According to r2SCAN+U, Ba2 Fe3 La1 O8 in #123 has a calculated density of 6.21 g cm⁻³ and a decomposition energy ΔEd (compound minus competing phases) of 3 meV atom⁻¹.
According to r2SCAN+U, Ba16 Cu8 O48 Sr1 Te7 in #123 has a calculated density of 6.66 g cm⁻³, a decomposition energy ΔEd (compound minus competing phases) of 64 meV atom⁻¹ and a Fermi-level density of states of 0.09 per eV per atom.
According to r²SCAN, Rh2In2Sb in P21/m has a calculated density of 9.51 g cm⁻³, a decomposition energy ΔEd (compound minus competing phases) of 46 meV atom⁻¹, a cohesive energy Ec of 4.10 eV/atom and a Fermi-level density of states of 0.25 per eV per atom.
According to r2SCAN+rVV10, Al1 As2 Tl1 in #115 has a calculated density of 6.07 g cm⁻³, a decomposition energy ΔEd (compound minus competing phases) of 81 meV atom⁻¹ and a cohesive energy Ec of 3.29 eV/atom.
At the r²SCAN level, Ge5 Hf3 O24 Sr8 in #139 shows a calculated density of 6.84 g cm⁻³, a decomposition energy ΔEd (compound minus competing phases) of 27 meV atom⁻¹ and a cohesive energy Ec of 5.94 eV/atom.
At the r²SCAN level, Rb1 Sc21 Se30 in #12 shows a calculated density of 4.17 g cm⁻³, a cohesive energy Ec of 5.04 eV/atom and a Fermi-level density of states of 0.156 per eV per atom.
At the BEEF-vdW level, Mg6 Nd1 Y1 in #215 shows a calculated density of 2.99 g cm⁻³, a decomposition energy ΔEd (compound minus competing phases) of 89 meV atom⁻¹ and a Fermi-level density of states of 0.64 per eV per atom.
At the r2SCAN+rVV10 level, Li2Mg5Ti3O5N3F2 in P4mm shows a calculated density of 3.99 g cm⁻³, a decomposition energy ΔEd (compound minus competing phases) of 42 meV atom⁻¹ and a Fermi-level density of states of 0.11 per eV per atom.
According to r2SCAN+rVV10, Ba1 Cu2 S4 Ti1 in #57 has a calculated density of 4.21 g cm⁻³, a decomposition energy ΔEd (compound minus competing phases) of -24 meV atom⁻¹ and a cohesive energy Ec of 4.83 eV/atom.
At the r²SCAN level, Ac1 Ni5 in #191 shows a calculated density of 9.89 g cm⁻³, a decomposition energy ΔEd (compound minus competing phases) of -25 meV atom⁻¹, a cohesive energy Ec of 4.62 eV/atom and a Fermi-level density of states of 0.73 per eV per atom.
At the r2SCAN+rVV10 level, TlInCl2 in P213 shows a calculated density of 5.90 g cm⁻³ and a cohesive energy Ec of 2.99 eV/atom.
According to r²SCAN, Ir3 Pd27 Y10 in #87 has a calculated density of 10.54 g cm⁻³, a decomposition energy ΔEd (compound minus competing phases) of 45 meV atom⁻¹, a cohesive energy Ec of 5.15 eV/atom and a Fermi-level density of states of 0.38 per eV per atom.
At the r2SCAN+rVV10 level, Ca2 O5 Sc2 in #166 shows a calculated density of 3.72 g cm⁻³ and a cohesive energy Ec of 6.53 eV/atom.
According to r²SCAN, Gd4 Hf2 K2 Mg1 O12 in #15 has a calculated density of 7.06 g cm⁻³, a decomposition energy ΔEd (compound minus competing phases) of 40 meV atom⁻¹ and a cohesive energy Ec of 6.51 eV/atom.
At the r²SCAN level, N3 O1 Zr4 in #221 shows a calculated density of 7.30 g cm⁻³, a decomposition energy ΔEd (compound minus competing phases) of 114 meV atom⁻¹, a cohesive energy Ec of 7.07 eV/atom and a Fermi-level density of states of 0.36 per eV per atom.
At the r²SCAN level, K1 Pt6 Si4 in #191 shows a calculated density of 10.88 g cm⁻³, a decomposition energy ΔEd (compound minus competing phases) of 212 meV atom⁻¹, a cohesive energy Ec of 5.40 eV/atom and a Fermi-level density of states of 0.25 per eV per atom.
According to DFT-LDA, Ag9 Mg5 in #8 has a calculated density of 7.82 g cm⁻³ and a Fermi-level density of states of 0.28 per eV per atom.
At the r²SCAN level, In2 O6 Sr3 in #167 shows a calculated density of 6.00 g cm⁻³, a decomposition energy ΔEd (compound minus competing phases) of 32 meV atom⁻¹ and a cohesive energy Ec of 4.95 eV/atom.
At the r2SCAN+rVV10 level, B2 O6 Sn1 Zr1 in #148 shows a calculated density of 4.53 g cm⁻³, a decomposition energy ΔEd (compound minus competing phases) of 100 meV atom⁻¹ and a cohesive energy Ec of 6.57 eV/atom.
At the r²SCAN level, Ag2 Ga3 Mg2 Na1 S8 in #3 shows a calculated density of 3.51 g cm⁻³, a decomposition energy ΔEd (compound minus competing phases) of 44 meV atom⁻¹ and a cohesive energy Ec of 3.62 eV/atom.
At the r²SCAN level, As3 C12 F32 N12 Re1 in #1 shows a calculated density of 2.67 g cm⁻³, a decomposition energy ΔEd (compound minus competing phases) of 107 meV atom⁻¹ and a cohesive energy Ec of 4.55 eV/atom.
According to r²SCAN, RaHfSe3 in Pnma has a calculated density of 7.39 g cm⁻³ and a cohesive energy Ec of 4.96 eV/atom.
According to GGA-PBEsol, Ni2 Si1 Ti3 in #227 has a calculated density of 5.95 g cm⁻³, a decomposition energy ΔEd (compound minus competing phases) of 9 meV atom⁻¹ and a Fermi-level density of states of 1.36 per eV per atom.
According to r²SCAN, C3 Cu2 Se2 in #164 has a calculated density of 4.46 g cm⁻³, a decomposition energy ΔEd (compound minus competing phases) of 74 meV atom⁻¹, a cohesive energy Ec of 5.14 eV/atom and a Fermi-level density of states of 0.35 per eV per atom.